At the r2SCAN level, ScRuPdZn in Pmmm shows a reflectance trough wavelength of 400 nm and a dip reflectivity R_dip of 50 %. According to r2SCAN, SrPdAuGa₂ in I4̄m2 has a Sr 4d partial density of states at the Fermi level per eV per Sr atom of 0.36, a Pd 4d partial density of states at the Fermi level per eV per Pd atom of 0.23, an Au 5d partial density of states at the Fermi level per eV per Au atom of 0.11, a Ga 4s partial density of states at the Fermi level per eV per Ga atom of 0.066 and a Ga 4p partial density of states at the Fermi level per eV per Ga atom of 0.48. At the r2SCAN level, Sc₂NiAu₃ in P4mm shows an average Bader volume per Sc atom of 10.2 Å3, an average Bader volume per Ni atom of 15.9 Å3 and an average Bader volume per Au atom of 22.4 Å3. According to r²SCAN+rVV10, C₁₁H₉ClN₄O₄ in P1̄ has an average Bader volume per C atom of 8.9 Å3, an average Bader volume per H atom of 4.6 Å3, an average Bader volume per O atom of 16.4 Å3, an average Bader volume per N atom of 13.1 Å3 and an average Bader volume per Cl atom of 28.8 Å3. At the r2SCAN level, Ni₆SbTe₂ in I4mm shows a 450 nm reflectance of 42 %, a 550 nm reflectance of 51 %, a 633 nm reflectance of 58 % and a 650 nm reflectance of 60 %. At the r²SCAN+rVV10 shifted to the HSE06 gap level, LiPuSn₂Se₄ in P2/m shows a static refractive index n(0) of 3.23, an electronic contribution to the dielectric constant of 10.4, a real part of the complex refractive index at 589 nm of 3.50, a Δn (long-wavelength limit) of 0.168, a double refraction for 589 nm light of 0.292 and an optical absorption edge at 1 μm⁻¹ (direct transitions only) of 1.32 eV. At the r2SCAN level, Y₆Mg₅Ag in Cmmm shows a volume-normalized absorption cross section of a small nanosphere in water (400–700 nm) of 21 μm²/μm³ and a volume-normalized absorption cross section of a small nanosphere in water (700–1350 nm) of 7.3 μm²/μm³. At the r²SCAN+rVV10 level, Cs₆InAs₃ in P2₁/m shows a bulk elastic modulus of 18 GPa. At the r2SCAN level, Y₃RhC₄ in Immm shows an occupation n_4d per Y atom of 1.9, a band center ε_4d − E_F of occupied Y states of -3.35 eV, an occupation n_4d per Rh atom of 8.0, a band center ε_4d − E_F of occupied Rh states of -3.00 eV, an occupation n_2p per C atom of 3.2 and a band center ε_2p − E_F of occupied C states of -4.36 eV. At the r2SCAN level, Y₅SnS₄ in I4/m shows a formation energy from the elements of -1.96 eV atom⁻¹. At the r2SCAN level, Pd₈InGa₂ in Immm shows an ε_2 at 0.5 eV excluding the intraband (Drude) term of 73, an ε_2 at 0.75 eV excluding the intraband (Drude) term of 37, an ε_2 at 1 eV excluding the intraband (Drude) term of 28, an ε_2 at 1.25 eV excluding the intraband (Drude) term of 31, an ε_2 at 1.5 eV excluding the intraband (Drude) term of 26 and an ε_2 at 2 eV excluding the intraband (Drude) term of 21. At the r²SCAN+rVV10 level, CsThSe2F in P21/m shows a ⟨q_Bader⟩(Cs) of 0.85 e, a ⟨q_Bader⟩(Th) of 2.40 e, a ⟨q_Bader⟩(Se) of -1.23 e and a ⟨q_Bader⟩(F) of -0.79 e. At the r2SCAN level, Ti₈ZnBi₂ in C2/m (remark: metallic, and in good metals electrons carry most of the heat) shows a B/G ratio of 2.08, a longitudinal wave velocity of 4.77 km s⁻¹, a v_t of 2.58 km s⁻¹, a Debye sound velocity v_D of 2.88 km s⁻¹, a T_D of 324 K and a minimum phonon thermal conductivity of 0.79 W m-1 K-1. At the r2SCAN level, Zr₂Ni₄GaSb in P3̄m1 (remark: metallic, and in good metals electrons carry most of the heat) shows a B/G ratio of 2.19, a longitudinal wave velocity of 5.58 km s⁻¹, a v_t of 2.97 km s⁻¹, a Debye sound velocity v_D of 3.32 km s⁻¹, a T_D of 400 K and a minimum phonon thermal conductivity of 1.0 W m-1 K-1. According to r2SCAN, Ba2Pt6AlSi in R-3m has a resistivity–mean free path product along the worst axis of 60.8 ×10⁻¹⁶ Ω m². At the r2SCAN level, La3IrIn3Ge2 in P-62m shows a shear modulus μ of 49.3 GPa, a modulus of elasticity in tension of 122 GPa, a Poisson's ratio σ of 0.24, a density of 8.24 g/cm3, a bulk modulus (K) of 78.5 GPa and an A_U of 0.25.